First-principles data

a substitutional fluorine impurity (F_O) in an amorphous oxide of In and Ga in the atomic ratio 1:5 (on a host O site, original nearest neighbours Ga (1.84 Å), Ga (1.87 Å) and In (2.09 Å)) was studied in DD-PBE0 (remark: a learned potential made the glass; not checked against measurements; one site in one model; includes a lasting rearrangement of the glass), where its reaction energy E_r for occupying the vacant O site from ½F2 (charge state going from 0 to +1, electron chemical potential at the CBM, negative if downhill) equals -4.23 eV.